Simulation summary

compound	space group	system	functional	result
In2Al3P5	R3m	-0.75% biaxial strain in the (10-10) plane	DFT (r2SCAN)	lattice constant c 48.63 Å; density 3.471 g/cm3; mean nearest-neighbor separation 2.400 Å; shortest P nearest-neighbour distance 2.342 Å; maximum first-shell P–neighbour separation r_max 2.545 Å; ε_zz (z normal to the (10-10) plane) 0.526 %
Zr4PtCu	I422, tetragonal	ε_biax = +2% in the (100) plane	DFT (r2SCAN)	lattice constant c 5.390 Å; density 8.650 g/cm3; mean nearest-neighbor separation 2.775 Å; shortest Cu nearest-neighbour distance 2.695 Å; maximum first-shell Cu–neighbour separation r_max 2.876 Å; ε_zz (z normal to the (100) plane) -2.447 %